DFT results

Q: What does PET-MAD-S 1.6 (machine-learned potential) give for triclinic ordered Ta$_{0.5}$Nb$_{0.5}$MoAs$_2$ [P$\bar{1}$] (2:2 superlattice)?
A: The G$_{Hill}$ is 71.29 GPa and the E$_{VRH}$ is 182.7 GPa.